Lu4CoIr3 (Im-3m) was studied in r2SCAN meta-GGA, where its modulus of rigidity equals 66 GPa and its elastic modulus equals 171 GPa.
Within r²SCAN+rVV10, monoclinic NiIrPt3Cu9Ga2 (Pm) is found to have a modulus of rigidity of 63 GPa and an elastic modulus of 170 GPa.
cubic Ba8Hf3Sb4O24 (Pm-3m) was studied in r2SCAN meta-GGA, where its modulus of rigidity equals 91 GPa and its elastic modulus equals 224 GPa.
rhombohedral Zn5InTe6 (R3m) was studied in r2SCAN meta-GGA, where its modulus of rigidity equals 21 GPa and its elastic modulus equals 55 GPa.